Calculated properties

a-Ge33.33O66.67, V_O center, site-averaged, EF at the VBM, chemical potential referenced to molecular O2 | DFT-HSE06 (remark: this method failed its lab check; a learned potential made the glass) | defect formation enthalpy in charge state +2: -2.32 eV | defect formation enthalpy in charge state +1: 0.60 eV | defect formation enthalpy in charge state 0: 2.85 eV | defect formation enthalpy in charge state -1: 8.25 eV | defect formation enthalpy in charge state -2: 13.00 eV